DFT results

AgCo2NiF8, (010)-oriented slab, around 10 Å in thickness, indices relative to the ordered structure's axes by HSE06 (remark: not the ground state) → net moment 0.8 μB/atom
LuMn2Ge2 (100) (No. 139), film thickness 7.7 Å by r²SCAN → net moment 1.4 μB/atom
BaSrCrO4 (010) (No. 11), film thickness 11.5 Å by r²SCAN+rVV10 → net moment 0.3 μB/atom
YIr2O6 (11-20) (No. 162), film thickness 5.2 Å by LDA (remark: not the ground state) → net moment 0.0 μB/atom